DFT results

| Formula | Symmetry | Functional | Modulus of elasticity in shear [GPa] | Young's modulus E [GPa] |
|---|---|---|---|---|
| BeB2C2 | Pmmn | r²SCAN+rVV10 | 164 | 389 |
| MnCoAl5 | P4/mmm | r2SCAN meta-GGA | 72 | 176 |